First-principles data

compound, symmetry, functional, result
hexagonal Ge3Si3N8, P-6, DFT-PBEsol, electron band mass 0.36 m₀
tetragonal Mg2RbAsSe, I-4m2, MACE-MPA-0 (machine-learned potential), formation enthalpy -0.8 eV per atom